Computed values

* clean Ir(111) surface, surface Ir atom (bonded to 9 Ir, and to N and Hf of the adsorbate; 0.2 Å above the adsorbate-free surface's top heavy atom; one of 2 alike) beside the adsorbed product of the step Hf(NMe2)4 → Hf(NMe2)3* + NMe2*, areal coverage of 0.98 per square nanometer: r2SCAN ΔSCF on r2SCAN+rVV10 geometries (remark: its lab check passed, but had no case like this; the product may have lower forms) Fermi-referenced Ir 4f7/2 XPS binding energy calibrated to a single measured peak 60.64 eV, E_B(Ir 4f7/2) − E_B(substrate Ir 4f7/2) -0.17 eV, Ir 4f7/2 BE shift from the substrate line (initial-state part only) -0.27 eV, Ir 4f7/2 final-state shift vs. the substrate line 0.10 eV